Calculated properties

At the PBEsol on HSE06 geometries level, Sc on Al's site next to Ti on Al's site in wurtzite AlN (P63mc) (charge -1, spin 1, about Cs symmetry, nucleus: Sc with 4 N at 2.05 to 2.09 Å, part of the defect, 2.85 Å from the atom with the most spin) (remark: not checked against measurements) shows an e²qQ/h of ⁴⁵Sc of 7.38 MHz.